Q: What does PBEsol+D3 give for C4H4Cl2 (space group #2) (at 1.5 GPa)?
A: The hole effective mass (harmonic mean over directions) is 2.850 m_0.

Q: What does MACE-MPA-0 (machine-learned potential) give for YLuO3 (space group #62) (biaxially strained by +1.5% in the (100) plane)?
A: The strain energy per atom is 4.735 meV/atom and the average in-plane normal stress (+ tensile, − compressive) is 3.632 GPa.

Q: What does LDA+U give for ordered Mg0.5Zn0.5O (space group #156) (-3% uniaxial strain parallel to [11-20])?
A: The V/N is 11.0 A^3/atom.

Task: estimate the LDA result for MnAgCuAl (space group #216) (biaxially strained by -2% in the (001) plane).
Answer: density of states within about 0.2 eV of the Fermi energy 0.349 states/eV per atom, Fermi velocity averaged over the Fermi surface 7.374 10⁵ m/s, spin polarisation near the Fermi level -5.71 %, maximum site-projected spin moment 3.316 μB, magnetocrystalline anisotropy energy (positive for an easy axis) -0.001 meV/atom and K_MCA (> 0 for an easy axis) -0.013 MJ/m³

Task: estimate the vdW-DF3-opt2 result for Cd3Sn3Se5Te (space group C2/m) (remark: doubtful: it includes the strain energy of another functional's geometry).
Answer: heat of formation -0.44 eV per atom

Task: estimate the HSE06+D3 result for R-13 (space group #36) (at 4.5 GPa).
Answer: calculated smallest direct gap 8.803 eV

Q: What does LDA give for Sc6HfGeN (space group F-43m) (remark: doubtful: it includes the strain energy of another functional's geometry)?
A: The heat of formation is -0.69 eV per atom.

Task: estimate the r2SCAN result for LaPtGa5 (space group #123) (remark: doubtful).
Answer: density of states within about 0.2 eV of the Fermi energy 0.402 states/eV per atom

Task: estimate the r2SCAN result for CrV3C2N2 (space group P-6m2).
Answer: density of states within about 0.2 eV of the Fermi energy 0.497 states/eV per atom, spin polarisation near the Fermi level 19.97 % and maximum site-projected spin moment 0.927 μB

Task: estimate the PBEsol result for MgCd2Zn2O5 (space group #1) (biaxially strained by -3% in the (001) plane, cell otherwise fixed) (remark: doubtful: it relaxed to a cell whose proportions differ from the given one's by over 8%).
Answer: electron band mass 0.13 m_0

Task: estimate the TM result for Hg8S3Se4Te (space group #123).
Answer: optical reflectance for 589 nm light 42.70 %, n(589 nm) 3.834, extinction coefficient κ (λ = 589 nm) 1.843, n(193 nm) 1.226 and extinction coefficient κ (λ = 193 nm) 1.403

Task: estimate the HSE06 result for potassium hexafluorobromate (space group #166).
Answer: calculated energy band gap 5.25 eV

Q: What does PBEsol give for AlInCr2O8 (space group P-3m1) (on the lattice of ScInCr2O8)?
A: The shear modulus (VRH average) is 17.98 GPa, the aggregate Young's modulus Y (VRH) is 44.33 GPa, the single-crystal elastic constant C11 is 110.1 GPa, the single-crystal elastic constant C12 is 32.80 GPa and the single-crystal elastic constant C13 is 6.20 GPa.

Task: estimate the optB88-vdW result for CaSe2 (space group C2/c).
Answer: incompressibility 46 GPa

Task: estimate the PBEsol result for FeCo7 (space group #225) (biaxially strained by -1% in the (001) plane).
Answer: V/N 10.4 A^3/atom

Q: What does SOGGA give for Lu2NBi (space group #129) (at 8 GPa)?
A: The V/N is 19.4 A^3/atom.

Task: estimate the MACE-MPA-0 (machine-learned potential) result for KBa2BiO5 (space group Immm) (-0.5% biaxial strain in the (010) plane).
Answer: V/N 19.7 A^3/atom

Task: estimate the PET-MAD-S 1.6 (machine-learned potential) result for B3 titanium monocarbide.
Answer: incompressibility 162 GPa
As measured, TiC (cubic, Fm-3m) has a bulk modulus of 242 GPa (polycrystal, 293 K).

Task: estimate the MS-B86bl result for ZrZnPbAl (space group #47).
Answer: heat of formation -0.17 eV per atom

Q: What does PBEsol give for PdPt2NiGe2 (space group #156)?
A: The V/N is 14.7 A^3/atom.

Q: What does PBEsol give for YScCu2O4 (space group P-3m1) (-3.6% biaxial strain in the (0001) plane)?
A: The V/N is 13.2 A^3/atom.

Task: estimate the PBEsol result for Y2Mo2O7 (space group Fd-3m) (+1% biaxial strain in the (001) plane).
Answer: net magnetic moment μ 0.36 Bohr magnetons per atom

Task: estimate the EAM (force field) result for MgFe2Pd9 (space group #123).
Answer: V/N 14.7 A^3/atom

Task: estimate the HSE06 result for In2Ga3P4As (space group #8) (at 6 GPa).
Answer: distance from gallium to the furthest atom in its first coordination sphere 2.396 angstrom and dilatation ΔV/V -6.544 %

Q: What does r2SCAN give for AgCuSnTe3 (space group #11)?
A: The heat of formation is -0.08 eV per atom.

Q: What does PET-MAD-S 1.6+D3(BJ) (machine-learned potential) give for GaNbF8 (space group #65)?
A: The incompressibility is 41 GPa.

Q: What does PBEsol give for HfNiSi2 (space group #31)?
A: The density of states within about 0.2 eV of the Fermi energy is 0.282 states/eV per atom.

Task: estimate the r2SCAN result for MnFe2Si3 (space group #65).
Answer: net magnetic moment μ 0.82 Bohr magnetons per atom

Q: What does PBEsol give for Ca3CdO4 (space group #47)?
A: The strong optical absorption onset E_onset at 10 μm⁻¹ is 3.761 eV, the optical reflectance for 589 nm light is 14.01 %, the n(589 nm) is 2.197, the extinction coefficient κ (λ = 589 nm) is 0.000, the n(193 nm) is 2.149 and the extinction coefficient κ (λ = 193 nm) is 0.930.

Q: What does vdW-DF2 give for Ti13Fe3 (space group #38) (remark: doubtful: it includes the strain energy of another functional's geometry)?
A: The heat of formation is -0.05 eV per atom.

Q: What does HSE06 give for Sn3PbO8 (space group #6) (biaxially strained by -2% in the (001) plane)?
A: The calculated energy band gap is 1.89 eV.

Task: estimate the PET-OMat-S (machine-learned potential) result for NbCoNi2Si5 (space group #44).
Answer: shear modulus (VRH average) 51.76 GPa, aggregate Young's modulus Y (VRH) 139.6 GPa, VRH Poisson's ratio 0.348, longitudinal wave velocity of the polycrystalline aggregate 6.402 km s⁻¹, transverse elastic wave velocity in the polycrystal 3.091 km s⁻¹ and elastic-constant Debye temperature TD 429.7 K